DFT results

AgTiB [No. 63], under biaxial strain of -2.4% in the (100) plane; DFT (r2SCAN); longest B bond length in the first coordination shell 1.727 Å; lattice strain Δd/d0 of the (100) planes 2.257 %
AlIn2BAs4 [No. 38], P = 4 GPa; DFT (r2SCAN); longest B bond length in the first coordination shell 2.269 Å; (V − V0)/V0 -4.942 %
B3N2P [No. 21]; DFT (r2SCAN); longest B bond length in the first coordination shell 1.846 Å
AlB2N3 [No. 36], P = 8 GPa; DFT (r2SCAN); longest B bond length in the first coordination shell 1.625 Å; (V − V0)/V0 -2.570 %